Calculated properties

B1WC predicts that Cu2HfSe3 (P21/m, No. 11) has a computed bandgap of 1.32 eV.
HSE06 gives VCoSi (Pnma, No. 62) a computed bandgap of 0.00 eV.
PBEsol gives the (001) surface of BaPd8P2 (C2/m) (7.5 Å film) a computed bandgap of 0.00 eV.
HSE03 predicts that LuCuAs2 (P4/nmm, No. 129) has a computed bandgap of 0.00 eV.
r2SCAN predicts that the (110) surface of HfTa4Nb5 (P4/mmm) (9.3 Å film) has a computed bandgap of 0.00 eV.
PBEsol+DMFT predicts that a Fe5Pt2Pd2Ni(110) slab (P4mm, No. 99) (3.7-Å-thick slab) has a computed bandgap of 0.00 eV.
PBEsol gives RuZnO4 (P2/c) a computed bandgap of 0.00 eV.
HSE06 gives InAlBP3 (Pmn21, No. 31) a computed bandgap of 1.15 eV.
HSE06 predicts that a BaPtGe3(100) slab (I4mm, No. 107) (4.6-Å-thick slab) has a computed bandgap of 0.00 eV.
HSE06 gives a KNaPdSe2(110) slab (Cmc21, No. 36) (7.1-Å-thick slab) a computed bandgap of 1.23 eV.
HSE06 predicts that Ti6PtTe2 (P-62m, No. 189) has a computed bandgap of 0.00 eV.
HISS gives a Hf3NiGe2(001) slab (Pnma, No. 62) (10.2-Å-thick slab) a computed bandgap of 0.00 eV.